Computed values

| Compound | Space group | System | Theory | Remark | Result |
|---|---|---|---|---|---|
| CoPt9Sn2 | P4/mmm | Al substituting for Sn, 1 in 4 | DFT-PBEsol | not the ground state | electronic density of states near the Fermi level (within about 0.4 eV) 0.843 states/eV per atom; spin polarisation in the vicinity of the Fermi level -28.17 %; net spin magnetisation per cell 7.393 μ_B; largest atomic spin magnetic moment 2.230 μ_B |
| GeIr$_6$Zn$_5$ | Cmmm | neutral zinc vacancy (site 2 of 3), 36-atom cell | r2SCAN+SOC | - | electronic density of states near the Fermi level (within about 0.4 eV) 0.597 states/eV per atom |